According to r²SCAN, TiTaSi3C5 (Cm) has a formation enthalpy of -0.16 eV/atom. At the LDA level, Rh3Al4 (R-3m) (remark: doubtful: it includes the strain energy of another functional's geometry) shows a formation enthalpy of -0.91 eV/atom. According to BLYP, ordered KAuSe0.5S2.5 (C2) has a formation enthalpy of -0.57 eV/atom. According to r²SCAN, Ca2Ag2MnNi7 (Pm) has a formation enthalpy of -0.03 eV/atom. At the r²SCAN level, Ga3Fe3Mn2 (Pmmm) shows a formation enthalpy of -0.15 eV/atom. At the rVV10 level, LaRb2SbTe3S (Pm) shows a formation enthalpy of -1.11 eV/atom. At the HSE06 level, ordered AlAs0.8Sb0.2 (I-4) shows a formation enthalpy of -0.55 eV/atom. According to LDA, Ga2AlB2As5 (Cm) (Cm order with 50% unlike pairs) (remark: doubtful: it includes the strain energy of another functional's geometry) has a formation enthalpy of -0.09 eV/atom. According to r²SCAN, YNiCu (Pmma) has a formation enthalpy of -0.30 eV/atom. According to r²SCAN, TiLu3O (Pm-3m) (remark: doubtful: it includes the strain energy of another functional's geometry) has a formation enthalpy of -1.09 eV/atom. According to PBEsol, Ga2Ir3Ti5 (P3m1) has a formation enthalpy of -0.35 eV/atom. According to LDA, HfCs2F4I2 (I4/mmm) has a formation enthalpy of -2.96 eV/atom. At the PET-MAD-S 1.6 (machine-learned potential) level, Ba2SH2 (I4/mmm) shows a formation enthalpy of -1.31 eV/atom. At the PBEsol level, In4AlAs3Sb2 (Imm2) shows a formation enthalpy of -0.15 eV/atom. At the r²SCAN level, CuAl (Pm-3m) shows a formation enthalpy of -0.17 eV/atom. Experiment gives CuAl (C2/m) a formation enthalpy of -9.8 kcal/mol (298 K). At the r2SCAN+SOC level, IrTiSi (Pnma) shows a formation enthalpy of -1.06 eV/atom. According to r²SCAN, VPt (P4/nmm) has a formation enthalpy of -0.46 eV/atom. At the PBEsol level, Pb3RhBa (I4mm) shows a formation enthalpy of -0.39 eV/atom. According to r2SCAN+D3(BJ), Pt3S2Se2Te2 (P3m1) has a formation enthalpy of -0.41 eV/atom. At the HSE06 level, Sn2MgCl6 (C2/m) (remark: doubtful: it includes the strain energy of another functional's geometry) shows a formation enthalpy of -1.33 eV/atom. At the PBEsol level, Ga2BaB2O7 (Cmcm) shows a formation enthalpy of -2.45 eV/atom. According to SevenNet-l3i5 (machine-learned potential), ordered Hf0.5Zr0.5CoCuZn (P-4m2) has a formation enthalpy of -0.26 eV/atom. At the r²SCAN level, Cu2HgSnS2Se2 (Ama2) shows a formation enthalpy of -0.34 eV/atom. According to MS1, Co2YCaSi (Imm2) has a formation enthalpy of -0.19 eV/atom. At the r²SCAN level, ZnPt4Cr (P4/mmm) (remark: not the ground state; doubtful: it includes the strain energy of another functional's geometry) shows a formation enthalpy of -0.32 eV/atom. According to LAK, ZnPb4S5 (I4) (remark: doubtful: the cell isn't fully relaxed) has a formation enthalpy of -0.76 eV/atom. At the rev-vdW-DF2 level, GeSnC (P-3m1) shows a formation enthalpy of 0.60 eV/atom. According to r²SCAN, ordered Zn0.2Mg0.8Se0.2Te0.8 (Imm2) has a formation enthalpy of -1.02 eV/atom. At the PET-OMat-S (machine-learned potential) level, Ga3Co4Fe (P4/mmm) shows a formation enthalpy of -0.22 eV/atom. At the PBEsol level, Pd2Co3Si5 (P4/mmm) shows a formation enthalpy of -0.44 eV/atom. At the LDA level, In2Au5 (Cccm) (remark: doubtful: it includes the strain energy of another functional's geometry) shows a formation enthalpy of -0.12 eV/atom. At the PET-OMat-S (machine-learned potential) level, ZnPb2S3 (Immm) shows a formation enthalpy of -0.47 eV/atom.